Simulation summary

At the HSE06 level, V_O near the a-La2O3/a-SiO2 interface (3-coordinated site (all La) in amorphous La2O3, 5.8 Å away from interface 2) (remark: one site in one model; the glass itself may hold the carrier; a lower structure may be missing; this method missed its lab check) shows a transition level above valence band of amorphous La2O3 (+2/+1) of 3.90 eV, a transition level below conduction band of amorphous La2O3 (+2/+1) of 0.82 eV, a transition level above valence band of amorphous SiO2 (+2/+1) of 5.96 eV and a transition level below conduction band of amorphous SiO2 (+2/+1) of 1.51 eV.